DFT results

PtCo2Ni (P3m1), -0.8% uniaxial strain along [1-100]
functional: EAM (force field)
ΔE vs. the undeformed cell: 0.335 meV/atom
uniaxial tensile stress (negative in compression): -1.133 GPa